First-principles data

When the reaction O-H* + Hf(MeCp)2Me(OMe) → O-Hf(MeCp)2Me* + MeOH (Hf(MeCp)2Me(OMe) = methoxo(methyl)bis(methylcyclopentadienyl)hafnium) at a full inhibitor layer of bis(dimethylamino)dimethylsilane (bound by SiMe2(NMe2)2 + H* → SiC4H12N* + C2H7N; 2.1 per nm²) on amorphous SiO2 with 4.1 OH per 100 Å² of surface (cell footprint 1.45 nm², gas pressure set to 10 Pa) is calculated with transition-state theory on ωB97M-V//r2SCAN+rVV10 (remark: not checked against measurements; one patch of a glass that a learned potential made; the slab has a lower form; with estimated vibrations), the common logarithm of the forward reaction rate coefficient (per second, from the adsorbed state) at 250 °C is -2.8.